Compound	Symmetry	System	Theory	Remark	Result
β-Si3N4(0001) with 6.0 OH and 6.0 NH per nm²	-	In atom (bonded to 3 C, and to O of the surface) of intact adsorbed InMe3, coverage 0.67 per nm²	r2SCAN on r2SCAN+rVV10 geometries	the surface is metastable, as it has a lower form	ground-state Bader charge of In 1.27 e; net Bader charge of the core-ionized indium atom, core-hole charge included 1.65 e; adsorbate's uptake of Bader electrons in response to core ionisation (overstates the charge transfer) 0.10
bare TiN (100) substrate	-	surface N atom (bonded to 5 Ti, and to B of the adsorbate; level with the adsorbate-free surface's top heavy atom) beside intact adsorbed BH3, 0.86 nm⁻² coverage	r2SCAN ΔSCF on r2SCAN+rVV10 geometries	its lab check passed, but had no case like this	BE(N 1s) relative to the Fermi edge with single-line experimental calibration 397.48 eV; ΔEB(N 1s) relative to the substrate line 0.26 eV; ΔBE_initial(N 1s) vs. substrate peak 0.03 eV; screening component of the substrate-referenced nitrogen 1s binding-energy shift 0.23 eV
a-SiO2 surface, OH coverage 4.1 nm⁻²	-	reaction O-H* + O-GeH3* → (O)2GeH2* + H2 (later ligand exchange; following O-H* + Ge2H6 → O-GeH3* + GeH4; the grafted Ge is bonded to one O of the surface; GeH3 = germyl), 1.45 nm² supercell	HSE06-D3(BJ)//r2SCAN+rVV10	not checked against measurements; one patch of a glass that a learned potential made	reaction energy to infinitely separated products (best site among those sampled) 0.21 eV
bare Ru(0001) slab	-	C atom (bonded to 2 H, O and C; one of 3 alike) of intact adsorbed (3-aminopropyl)triethoxysilane, 0.63 nm⁻² coverage	r2SCAN on r2SCAN+rVV10 geometries	-	ground-state Bader charge of C 0.48 e; net Bader charge of the core-ionized carbon atom, core-hole charge included -0.59 e; adsorbate's uptake of Bader electrons in response to core ionisation (overstates the charge transfer) 0.48; peak-to-peak variation of the initial-state carbon 1s shift among like atoms 0.50 eV
ordered inverse spinel Zn2SnO4	P4_122, #91	Co interstitial (Co(i)), under the most favourable growth conditions for the dopant, Δμ_Co = 0 eV relative to the elemental phase	r2SCAN with HSE06 band edges	a lower state may be missing; the guest may have taken a host atom's site; not checked against measurements	defect formation energy ΔHD,q (q = +3, EF = EV) -5.21 eV; defect formation energy ΔHD,q (q = +2, EF = EV) -3.19 eV; defect formation energy at mid-gap -0.31 eV
gaseous Cr(CO)5(NCMe)	-	name: (acetonitrile)pentacarbonylchromium	ωB97M-V//ωB97X-D3(BJ)	not checked against measurements	VDE (fragmented anion, loosely held together) 2.62 eV
Pca2_1 Hf0.5Zr0.5O2 (010) slab in vacuum (6 cation layers)	-	polar axis c, Hf and Zr in alternate planes, 2×1 cell, bare, doped with 2 Y for Hf and 1 O vacancy per 53 Å² cell, dopants in the outermost cation layer	r2SCAN+rVV10	not checked against measurements	average effective coordination number (ECN) of yttrium atoms 5.0; average nearest-neighbor bond length of Y 2.194 angstrom; mean QTAIM charge of Y 2.18 e; closest Y···Y contact distance 3.54 angstrom; smallest separation between yttrium and a vacant oxygen site 2.10 angstrom; mean change in the vectors of bonds distant from the dopant sites 0.01 angstrom
sapphire (Al2O3)	-	complex of a Cl atom occupying an O lattice site and a N atom occupying an O lattice site (ClO–NO), charge +1, spin 1/2, about C1 symmetry, nucleus: Al with 4 O at 1.75 to 2.13 Å, 1 N at 2.02 Å and 1 Cl at 2.15 Å, 2.02 Å from the atom with the most spin	r2SCAN on HSE06 geometries	the isotropic part lacks core polarization	²⁷Al isotropic hyperfine coupling constant 1.98 MHz; b(²⁷Al) = (A∥ − A_iso)/2 2.70 MHz
reaction Ir(EtCp)(chd)* → Ir(EtCp)* + chd* on Ir(100)	-	chd: 1,3-cyclohexadiene	rev-vdW-DF2	a much lower path may exist; DFT didn't follow the whole path	d(Ir–C) at the transition state for the bond being cleaved 2.63 angstrom; imaginary frequency of the transition state (magnitude, rigid slab) 113 cm⁻¹; Bader charge on the adsorbate in the transition state (net) -0.01 e; ZPE difference between transition state and initial state -0.20 eV
perovskite SrTiO3 with 4 Ba for Sr and 4 Zr for Ti in 8 formula units	-	one quasi-random cell, stress-free, space group P1, pseudocubic axes a ≤ b ≤ c	PBEsol on r2SCAN+rVV10 geometries	not checked against measurements	mean Born effective charge Z*aa of Sr 2.56 e; ⟨Z*bb⟩ of Sr 2.62 e; ⟨Z*cc⟩ of Sr 2.56 e; mean Born effective charge Z*aa of Ba 2.69 e; ⟨Z*bb⟩ of Ba 2.73 e; ⟨Z*cc⟩ of Ba 2.78 e
AlN	P63mc	Ge on Al's site at the threading mixed (a+c) dislocation, Burgers vector 1/3⟨11-23⟩, line along [0001], glide plane (1-100), lowest core structure found, one defect per 10.0 Å of line	r2SCAN	-	shortest interatomic distance from Ge in the bulk crystal (charge state +1) 1.87 angstrom; net charge on the germanium atom from Löwdin population analysis, for the bulk defect with total charge +1 1.27 e
unsupported 6-cation-layer slab model of the rutile (P42/mnm) TiO2 (110) surface	-	1 Si_Ti in a bare 2×1 cell of 38 Å², dopants in the innermost layers	r2SCAN+rVV10	not checked against measurements	solution energy (taking up α-cristobalite and giving off rutile TiO2) 1.059 eV per Si; abs. change in face-to-face E_vac offset (doped vs. undoped) 0.17 eV
reduced-density amorphous InGaZnO4 (ρ = 4.75 g cm⁻³)	-	O atom (neighbours Ga at 1.90 Å (which has 5 O), Zn at 1.92 Å (4 O), In at 2.12 Å (5 O)), defect-free quenched configuration #5, spectral broadening 1 eV, measured ZnO peak used as the energy calibration standard	r2SCAN with a full core hole	not checked against measurements; a learned potential made the glass	O K-edge σ_abs at peak 1 of 3 1.13 Mb; σ_peak (O K-edge, 2nd of 3 peaks) 0.81 Mb; O K-edge NEXAFS cross section at the 3rd of 3 maxima 0.45 Mb
Sn-alloyed polar Pca2₁ ZrO2 with Sn on 6.25% of cation sites	-	uniform switching with polar-spacer interchange, (111) film, ε_biax = +2%, one quasirandom Zr30Sn2O64 cell	PBEsol	the same calculation in r2SCAN+rVV10 missed its lab check; another path to the same state is lower; real films switch at far lower fields	intrinsic coercive field for forward switching, from the steepest slope of the energy path 11.3 MV/cm; Ec,int from the path's maximum slope, backward direction 11.3 MV/cm
HfZrO4	Pc, #7	complex of a C atom occupying an O lattice site and a Si atom occupying a Hf lattice site (CO–SiHf), polar orthorhombic phase, Hf and Zr in alternate (001) planes, charge -1, spin 1/2, on the O site with 2 Hf and 2 Zr at a mean 2.19 Å, about C1 symmetry, nucleus: C with 1 Si at 1.87 Å, 2 Zr at 2.33 to 2.44 Å and 1 Hf at 2.35 Å, part of the defect and with the most spin	r2SCAN on HSE06 geometries	this charge is never the stable one; in a test radical the isotropic part was over 25% off the all-electron value	A_iso(¹³C) 114 MHz; dipolar ¹³C hyperfine coupling constant T (A∥ = a_iso + 2T) 61.5 MHz
Al(CH3)2 on the Al/Sc-terminated (111) facet of Al3Sc after preadsorption of 3.0 Cp rings per nm²	-	supercell area of 2.03 nm²	rev-vdW-DF2	this method missed its lab check on clean surfaces; the surface itself rearranges; may include a further rebuilding of the surface; the clean surface's cell may differ in width	adsorption energy difference from the bare surface (positive if weaker) 0.28 eV
tetragonal HfO2	-	Ag atom occupying a Hf lattice site (AgHf)	DD-RSH-CAM	a further charge may be stable	most positive stable charge state 1 e; lowest value of q among the stable charge states -4 e
β-Ga2O3	C2/m, #12	complex of a N atom occupying an O lattice site and a Ga monovacancy (NO–VGa), mean bond lengths 1.84 Å to the 4 O neighbours of the Ga site and 1.87 Å to the 3 Ga neighbours of the O site, net magnetization 0 μB at charge -2 and 1 μB at charge -3	HSE06	one charge is never the lowest (negative U); a lower electronic state was found; the pair isn't bound at some charges; other motions may carry the capture; one vibration describes it poorly; the host also self-traps holes; from an extrapolated curve; such barriers missed their lab check, and real ones can be far lower	Marcus-theory energy barrier to hole capture, initial charge -3 0.00 eV
additional Tl atom in porous low-k organosilicate (SiCOH) containing two CH3 groups for every three Si	-	Fermi level in the centre of the gap	DD-PBE0 on r2SCAN geometries	not checked against measurements; the glass is a bond-switching model	thermodynamically stable charge state 1 e
H_i in a-In-Hf-O (In:Hf = 5:1)	-	charge -1, hydroxyl O bonded to In at 2.15, 2.20 and 2.64 Å, next O at 1.72 Å from H	r2SCAN	a learned potential made the glass; this method's wavenumbers just missed their lab check	harmonic O-H stretching frequency 3197 cm⁻¹; O-H bond length 0.989 angstrom; net Bader charge of H 0.61 e
rutile GeO2	-	complex of a Sb atom occupying a Ge lattice site and a Ge monovacancy (SbGe–VGe), ground-state structure at each charge state q	HSEsol	not checked against measurements	minimum eigenvalue of the elastic dipole tensor P(q = -3), electron chemical potential at the VBM (positive for a defect that expands the host) 13.5 eV; middle eigenvalue of the elastic dipole tensor, charge state -3, EF at the valence band maximum (positive for lattice expansion) 20.0 eV; maximum eigenvalue of the elastic dipole tensor Pij for q = -3 and EF = E_VBM (positive = expansive) 25.6 eV
hydroxylated monoclinic ZrO2(001) surface (7.5 bridging OH/nm²)	-	Ta atom (in C12H29N3Ta; bonded to 3 N, and to 3 O of the surface) of the adsorbed product of the step O-H* + Ta(NtBu)(NEt2)3 → O-Ta(NtBu)(NEt2)2* + HNEt2, 0.93 nm⁻² coverage	HSE06 ΔSCF on r2SCAN+rVV10 geometries	not checked against measurements; the product may have lower forms; less sure for a transition metal in a compound	core-level Ta 4f7/2 binding-energy shift (relative to Ta bonded to 4 N in gaseous Ta(NtBu)(NEt2)3) 0.35 eV
amorphous In-Ga-Zn oxide (In:Ga:Zn = 10:1:1)	-	O atom (bonded to 3 In and 1 Ga; 3.97 Å from the defect) at an O vacancy (charge +2; the missing O was bonded to 2 In and 1 Ga; nearest metals Ga at 1.3 Å, In at 2.4 Å, In at 2.5 Å, Zn at 2.9 Å and In at 3.3 Å)	HSE06 on r2SCAN geometries	such values missed their lab check; a learned potential made the glass; includes a lasting rearrangement of the glass	¹⁷O quadrupole coupling constant (C_Q) 1.98 MHz
bare molybdenum (110) substrate	-	band of the torsion of CH3 bonded to three Mo (one mode per cell) at the reacting site after the step Pt(MeCp)Me3 → Pt(MeCp)Me2* + Me*, 1.1 nm² surface cell	rev-vdW-DF2	not checked against measurements; other bonds also changed, which the equation doesn't show; the product may have lower forms	IIR per cell (E ⊥ surface) 0.0 km/mol